| compound | space group | case | theory | remark | result |
|---|---|---|---|---|---|
| Ga4BSbAs4 | Imm2 | - | r2SCAN | - | formation enthalpy -0.22 eV/atom |
| PdCdCu3 intermetallic | C2/c | - | MACE-MPA-0 (machine-learned potential) | - | lowest optical-branch frequency at the BZ center (negative for an imaginary mode) 32.90 cm⁻¹ |
| C30H36Br2N2O4 | P-1 | at p = 1 GPa | HISS | - | electron band mass 2.72 m_0 |
| C6Al2Cl10N2S4 | P-1 | at p = 0.5 GPa | HSE06+D3(BJ) | doubtful | harmonic mean of the directional hole effective masses 3.304 m_0 |
| WRh4 | I4/m | - | r2SCAN | - | crystallographic density Dx 14.01 g cm⁻³; mean nearest-neighbour distance 2.681 Å; lattice constant a 6.054 Å; c-axis lattice parameter 3.852 Å; average of the 12 shortest interatomic distances from the Rh site 2.715 Å |
| LaAu4Zn3 intermetallic | P4/mmm | - | MS-B86bl | - | N(E) within ~0.2 eV of EF 0.469 states/eV per atom |
| Ga3B5N5P3 | P3m1 | - | r2SCAN+D3(BJ) | - | formation enthalpy 0.00 eV/atom |
| HfZr3Pb2As2 | P-3m1 | P-3m1 order with 0% unlike pairs | r2SCAN | - | formation enthalpy -0.76 eV/atom |
| C16H28CuN2O2 | C2/c | ε_biax = -2.25% in the (100) plane | rVV10 | doubtful | harmonic mean of the directional hole effective masses 5.705 m_0 |
| Cd3Mg5S4Se4 | P3m1 | - | PBEsol | - | electron band mass 0.18 m_0 |
| B4P2AsSb | P3m1 | - | RPA@r2SCAN | - | formation enthalpy -0.11 eV/atom |
| yttrium indium aluminum nitride YIn5AlN7 | R3m | ε_biax = +2% in the (0001) plane | r2SCAN | - | calculated smallest valence-to-conduction band gap at the same k-point 1.046 eV |
| potassium tantalum chloride K2TaCl6 | Fm-3m | ε_biax = +1% in the (110) plane | PBEsol | - | N(E) within ~0.2 eV of EF 0.908 states/eV per atom; strain energy 0.033 meV atom⁻¹; ⟨σ∥⟩ (tension positive) 0.319 GPa |
| ruthenium tungsten oxide RuWO5 | Amm2 | ε_biax = +1.5% in the (100) plane | PBEsol+DMFT | - | largest persistent d-electron local moment in the paramagnet 0.184 μ_B; highest instantaneous on-site magnetic moment of the d electrons 1.547 μ_B; mass enhancement factor 1.188 |
| InAlPSb | P-4m2 | same cell size and shape as GaAlPSb | PBEsol | - | bulk modulus B 93 GPa |
| BaSiO3 | R-3m | -0.75% biaxial strain in the (0001) plane | PBEsol | - | volume per atom 11.5 Å³/atom |